Compound & Space group & Case & Method & Remark & κ$_{ph}$ at 300 K for a 20 nm phonon-boundary scattering length [W m-1 K-1] & κ$_{ph}$ at 300 K for a 100 nm phonon-boundary scattering length [W m-1 K-1] & κ$_{ph}$ at 300 K for a 1000 nm phonon-boundary scattering length [W m-1 K-1] \\
\hline
4H-SiC & - & interstitial Ni, 4H polytype, charge +1, 1 unpaired electron, no free-carrier scattering, 1e20 defects/cm³, averaged over directions & HSE06 (partly with r2SCAN force constants) + T-matrix and Boltzmann transport & the same calculation in r2SCAN missed its lab check on dopants that give free carriers; the defect's scattering is probably a little low; leaves out scattering by the defect's spin or reorientation; rough, as its electronic state depends on the k-points & 24.7 & 50.2 & 81.6 \\
zinc indium gallium oxide (ZnInGaO$_4$) & #160 & Ir substitutional on In, ordered model, neutral, 1e20 defects/cm³, averaged over directions & r2SCAN + T-matrix and Boltzmann transport & this method missed its lab check; the real, disordered material conducts heat much less well & 5.54 & 9.83 & 16.3 \\